Calculated properties

[GGA-PBEsol] Ca4Zn2Cd2As3P (Pm, #6): effective mass of electrons = 0.32 m_0
[r2SCAN+D4] InAl2NP2(100) surface (Imm2, #44), 5.6 Å thick film: surface energy = 1.21 J/m^2
[BEEF-vdW] Zr3IrGa5(10-10) surface (P-62m, #189), 5.7 Å thick film: theoretical energy gap = 0.00 eV
[MS-PBEl] Nb2CSb (R-3m, #166): DOS within ~0.2 eV of EF = 0.676 states/eV per atom, average Fermi velocity = 4.278 10⁵ m/s
[r²SCAN] MoSi2-type OsAl2: volume = 13.8 A^3/atom
[DD-r2SCANH] high-pressure delta-V2O5, C_O defect (site 1 of 3), dopant: C, 10%: theoretical largest gap near EF = 1.301 eV, theoretical electronic gap between occupied and empty levels = 1.301 eV, cell spin magnetic moment = 2 μB, maximum site-projected spin moment = 0.920 μB [lab value: undoped V2O5 (Pmmn): band gap = 2.23 eV]
[r²SCAN] Rh6CoPt2 (C2/m): smallest interatomic separation = 2.655 Å
[GGA-PBEsol] Sc2CrPt9 (P4/mmm, #123), Pt_Sc⁰ defect, 24-atom host supercell, chemical potentials taken from the elemental phases: defect formation enthalpy ΔHf = 4.29 eV
[mTASK] Ba3Pd2Cd2 (Immm): DOS within ~0.4 eV of EF = 0.487 states/eV per atom
[HSE] Sc3RuAg2(110) surface (P4/mmm, #123), 4.6 Å thick film: theoretical energy gap = 0.00 eV
[LDA] Ba4NaAgLi2Te4F4 (I-42m, #121): effective mass of electrons = 0.26 m_0
[r²SCAN] VP2O7 (C2/c, #15), Fe_V defect, substituted fraction x = 1/4: cell spin magnetic moment = 7 μB, maximum site-projected spin moment = 3.859 μB
[r²SCAN] V2AlC MAX phase: DOS within ~0.4 eV of EF = 0.536 states/eV per atom
[r²SCAN] TaTi3Pt2Al6 (P3m1, #156): spectral reflectance at 589 nm = 53.78 %, n(589 nm) = 3.249, optical extinction coefficient at a wavelength of 589 nm = 3.173, n(193 nm) = 1.734, optical extinction coefficient at a wavelength of 193 nm = 2.452
[HSE12] HfPd6Zn5(010) surface (Cmmm, #65), 6.0 Å thick film: WF = 4.37 eV
[SG4] Hf3ZrTi2Ge3 (Amm2) (remark: doubtful: it includes the strain energy of another functional's geometry): formation energy per atom = -0.76 eV/atom
[r²SCAN] K2SrCd2O4 (C2/m, #12): lattice parameter along the a axis = 12.59 Å, length of lattice vector b = 3.729 Å, lattice constant c = 8.999 Å
[r²SCAN] BaGe7As10P2 (P-1): mean separation ⟨d⟩ between arsenic and its 3 closest neighbors = 2.459 Å
[r2SCAN+SOC] Zr5Sb3Se (P6_3/mcm, #193), Se_i⁰ defect, 36-atom host supercell, chemical potentials taken from the elemental phases (remark: doubtful: it includes the strain energy of another functional's geometry): defect formation enthalpy ΔHf = 2.93 eV
[AM05] double perovskite Ba2YNbO6(110) surface, 5.9 Å thick film: ionization potential = 4.72 eV
[N12] Sr3PtGa3Ge2 (P-62m), (10-10) surface, 18.6 Å film: theoretical energy gap = 0.00 eV
[HSE06+D3] SnGeS2Se2 (Cm, #8) (remark: doubtful: differences from other cells or methods may come from unequal k-meshes, smearings or other settings): effective mass of electrons = 0.40 m_0
[HSE] Sc2Si3 (Fdd2, #43), Lu_Sc defect, substituted fraction x = 1/12: energy of substitution = 0.19 eV
[LDA] Ru2TaNbC3 (P-1): DOS within ~0.4 eV of EF = 0.408 states/eV per atom
[r²SCAN] U2PtC2 (I4/mmm, #139): DOS within ~0.4 eV of EF = 1.078 states/eV per atom, electron spin polarization in an energy window around EF = 63.24 %, maximum site-projected spin moment = 1.311 μB
[GGA-PBEsol] Ta4N5 (I4/m, #87), B_N defect (5-fold site), substituted fraction x = 1/20: DOS within ~0.4 eV of EF = 0.209 states/eV per atom
[HSE] Fr3FeF6 (Fm-3m): volume = 22.8 A^3/atom
[HSE] KAuCdS2(010) surface (P2/c, #13), 5.3 Å thick film: theoretical energy gap = 2.98 eV
[SevenNet-0 (machine-learned potential)] LaCoRhPt3 (Imma, #74) (remark: not the ground state): K0 = 157 GPa
[HSE] Ba4GeBr4(001) surface (C2/m, #12), 10.0 Å thick film: theoretical energy gap = 1.06 eV
[HISS] Ni2ZrSnO6 (R3, #146), Zr_i⁰ defect, simulation box of 40 atoms (remark: not the ground state; doubtful): theoretical largest gap near EF = 1.533 eV
[r²SCAN] BaRuRhP2(100) surface (I-4m2, #119), 4.0 Å thick film: surface energy = 1.35 J/m^2